First-principles data

Formula & Space group & Theory & Bulk modulus B0 [GPa] \\
\hline
PrPdSb (praseodymium palladium antimonide) & P6₃/mmc & DFT-r2SCAN & 89 \\